First-principles data

We ran r2SCAN molecular dynamics on one impact of a neutral 35 eV Ar atom on F-bearing amorphous Al$_2$O$_3$, rearranged (normal-incidence trajectory aimed 0.1 Å off the highest atom (F), 0.07 Å from F at height 1.3 Å above the top and 0.98 Å from top-level Al, slab at 0 K) (remark: one trajectory, not a mean; a learned potential made the glass) and found that its Ar projectile depth at deepest penetration (from the topmost host atom, positive downward) is 0.05 Å, its minimum projectile–Al separation during the impact is 2.57 Å, its minimum projectile–F separation during the impact is 1.43 Å, its minimum projectile–O separation during the impact is 2.44 Å, its maximum Al recoil energy in the slab is 4.85 eV and its maximum O recoil energy in the slab is 2.31 eV.

We ran r2SCAN molecular dynamics on one impact of a neutral 35 eV Ar atom on amorphous SiO$_2$ with 4.1 nm⁻² Si-CH$_3$ (normal-incidence trajectory aimed 0.1 Å off the centre of the widest gap between topmost atoms, 1.83 Å from O 1.7 Å below the top and 1.53 Å from O 2.5 Å below the top, slab at 0 K) (remark: one trajectory, not a mean; a learned potential made the glass) and found that its Ar projectile depth at deepest penetration (from the topmost host atom, positive downward) is 3.37 Å, its minimum projectile–C separation during the impact is 2.98 Å, its minimum projectile–H separation during the impact is 2.12 Å, its minimum projectile–O separation during the impact is 1.64 Å and its minimum projectile–Si separation during the impact is 1.67 Å.